Task: estimate the RPBE+D3+SOC result for Sn2Te2SSe (Cm) (remark: doubtful: it includes the strain energy of another functional's geometry).
Answer: ΔH_mix relative to Sn2S3Se (Cm) and Sn2Te3Se (Cm) 46.06 meV/atom

Q: What does PBEsol give for the (101) surface plane of HfWO4 (P4/mmm) (slab thickness = 8.6 Å)?
A: The D(E) averaged from about 0.2 eV below to about 0.2 eV above E_F is 0.555 states/eV per atom.

Q: What does mBJ give for substitutional Hg on the Al site (Hg_Al) in Sc2AlN3 (Immm) (-1.5% (001) biaxial strain ({110} of the parent cubic lattice), 1 out of 5 replaced) (remark: doubtful)?
A: The total spin moment per cell is 1 μB.

Q: What does HSE03 give for 2H-molybdenum ditelluride (P63/mmc)?
A: The calculated VBM–CBM gap is 1.06 eV.
Experiment gives MoTe2 (P63/mmc) a band gap of 1.0 eV (2H, bulk, indirect).

Task: estimate the LAK result for neutral C at an interstitial site (C_i) in NiAl2 (I4/mmm) (calculated in a cell of 27 atoms).
Answer: D(E) averaged from about 0.4 eV below to about 0.4 eV above E_F 0.308 states/eV per atom

Q: What does PBE give for substitutional Zn on the Al site (Zn_Al) (9-fold site) in Mn3Ir2Al3 (P-6m2) (8.33% Zn doping)?
A: The D(E) averaged from about 0.4 eV below to about 0.4 eV above E_F is 0.531 states/eV per atom, the total spin moment per cell is 41.39 μB and the largest single-site spin moment (m_max) is 3.471 μB.

Q: What does PBE give for WTiC2 (R-3m)?
A: The mean atomic volume is 10.3 Å3/atom.

Task: estimate the PBEsol result for the (100) surface of FeCoPt (Imm2) (6.6 Å film).
Answer: γ_surf 2.45 J/m^2

Task: estimate the r2SCAN+D3(BJ) result for K4Se3S3 (P1).
Answer: ω_max(Γ) of the simulation cell 457.7 1/cm and ΔH_mix relative to K2S3 (Cmc21) and K2Se3 (Cmc21) 26.66 meV/atom

Task: estimate the rev-vdW-DF2 result for ordered GeSe0.5S0.5 (Pm).
Answer: mean atomic volume 22.7 Å3/atom

Q: What does WC give for SrAu2 (P6/mmm)?
A: The D(E) averaged from about 0.2 eV below to about 0.2 eV above E_F is 0.322 states/eV per atom and the Fermi velocity averaged over the Fermi surface is 8.277 10⁵ m/s.

Q: What does SevenNet-l3i5 (machine-learned potential) give for millerite (nickel monosulfide) (R3m)?
A: The ΔH_f is -0.37 eV atom⁻¹.
Measurements on it find a formation enthalpy of -82 kJ/mol (millerite, 298.15 K).

Q: What does HSE06 give for Ti substituting for Zr in HfSnZr2O6S2 (Fmm2) (1 in 4)?
A: The calculated largest spacing between adjacent energy levels near the Fermi level is 3.160 eV and the calculated energy of the lowest unoccupied state relative to the highest occupied state is 3.160 eV.

Q: What does SCAN give for the (11-20) surface plane of InGaPAs (R3m) (slab thickness = 6.2 Å)?
A: The ionization energy is 5.33 eV.

Q: What does MS2 give for a slab model of the (10-10) surface of SnCu (approximately 7 Å thick, with Bi on the outermost Sn sites) (remark: doubtful)?
A: The D(E) averaged from about 0.2 eV below to about 0.2 eV above E_F is 0.279 states/eV per atom.

Q: What does PBEsol give for the (010) surface plane of PtPdSi2 (Pmc21) (slab thickness = 6.0 Å)?
A: The γ_surf is 2.19 J/m^2.

Q: What does LDA give for Mn3VAl2B4 (Cm) (remark: doubtful: it includes the strain energy of another functional's geometry)?
A: The ΔH_mix relative to Mn2AlB2 (Cmmm) and V2AlB2 (Cmmm) is -12.68 meV/atom.

Q: What does HSE06@PBE give for the (010) surface of InGaAlP3 (Imm2) (4.0 Å film)?
A: The calculated VBM–CBM gap is 2.49 eV.

Task: estimate the PW91 result for the (110) surface plane of altaite (lead(II) telluride) (slab thickness = 18.6 Å).
Answer: ionization energy 4.83 eV
As measured, PbTe (Fm-3m) has an ionisation energy of 5 eV (photoemission threshold).

Task: estimate the PBEsol result for the (010) surface plane of Ta3As2P (Imm2) (slab thickness = 10.2 Å).
Answer: work function Φ 4.76 eV

Task: estimate the PET-MAD-S 1.6 (machine-learned potential) result for substitutional As on the Se site (As_Se) in ZrSeTe (P-6m2) (1 of 8 replaced) (remark: doubtful: it includes the strain energy of another functional's geometry).
Answer: energy of substitution 1.18 eV

Task: estimate the PBEsol result for substitutional Al on the Mn site (Al_Mn) (site 2 of 2) in Mn2SiS4 olivine (1 of 8 replaced).
Answer: total spin moment per cell 34 μB and largest single-site spin moment (m_max) 4.245 μB

Task: estimate the PBE result for ScInO3 (R-3).
Answer: ΔH_f -2.49 eV atom⁻¹

Q: What does rev-vdW-DF2 give for a two-dimensional structure of tungsten sulfoselenide (C2/m) (number of layers: 3)?
A: The CBM depth below vacuum is 3.99 eV.